HSE06 on r²SCAN geometries predicts that an In atom (neighbours O at 2.10, 2.16, 2.22, 2.23, 2.24 and 2.27 Å; nearest metal Zn at 3.10 Å; 5.0 Å from the defect) at an O vacancy (charge +1; the missing O was bonded to 2 In, 1 Ga and 1 Zn; nearest metals Ga at 1.9 Å, Zn at 2.0 Å, In at 2.2 Å, In at 2.3 Å and Ga at 3.7 Å) in a-InGaZnO₄ (cooling rate 270 K/ps) (remark: a learned potential made the glass; it may ionize in a larger cell; this form is never the stable one in HSE06) has a s contribution to the local spin moment in the PAW sphere of 0.009 electrons, a p spin population ρp inside the atom's PAW sphere of 0.003 electrons and a local d spin magnetization in the PAW sphere of 0.001 electrons.